{"compound": "amorphous InGaZnO4", "system": "O atom (bonded to 2 In and 2 Zn; 2.80 Å from the defect) at interstitial H (charge -1; as H on metal; nearest metals Zn at 1.6 Å, Zn at 1.8 Å, Ga at 2.6 Å, Zn at 2.7 Å and In at 3.2 Å)", "method": "r²SCAN", "remark": "not checked against measurements; a learned potential made the glass; usually not the lowest form at this charge; without the cell's charged background, about 0.2 eV higher per unit of positive charge; with the core hole its sign may differ", "initial-state oxygen 1s core-electron binding energy minus its mean value in the film without defects [eV]": -0.32, "O 1s binding energy shift in the initial-state approximation, relative to the same atom without the defect [eV]": 0.02}